Computed values

crystal  symmetry  method  remark  enthalpy of formation [eV atom⁻¹]
In2AlGaN2Sb2  Pm  r2SCAN  -  -0.12
δ-rubidium lead iodide  -  PBEsol  -  -1.18
In2AlGaTe6  P1  PET-MAD-S 1.6 (machine-learned potential)  -  -0.48
Cr8Al3B  P422, no. 89  r2SCAN  -  0.37
BaCuTe2  I-4m2, no. 119  SevenNet-l3i5 (machine-learned potential)  -  -0.90
Mg2CdBN3  P6_3/mmc, no. 194  optB86b-vdW  -  -0.64
CaLuZn4  F-43m, no. 216  r2SCAN  -  -0.30
PbHg3S2Te2  R3m  r2SCAN+rVV10  -  -0.18
Ga2BN2Sb  Cm, no. 8  HSE06  -  -0.18
Na4ZnAsP  R3m, no. 160  PBEsol  -  -0.37
Na3ReO4  I-42m, no. 121  LDA  -  -1.83
Mo3Ag  Cmmm  vdW-DF-cx  -  0.23
AgHS  Aem2, no. 39  r2SCAN  doubtful: it includes the strain energy of another functional's geometry  -0.15
YPt3Ge  P4mm, no. 99  AM05  -  -0.89
YGaAl2  P4/mmm, no. 123  MACE-MPA-0 (machine-learned potential)  -  -0.46
Hf2Ti3Pt  R-3m, no. 166  r2SCAN+SOC  -  -0.49